We ran r²SCAN+rVV10 on the (121) facet of HgBeSi$_2$As$_4$ (I$\bar{4}$, #82) and found that its specific surface energy is 0.85 J m-2.

We ran r²SCAN on BiInO3 (Pna21) and found that its net magnetic moment μ is 0.00 Bohr magnetons per atom.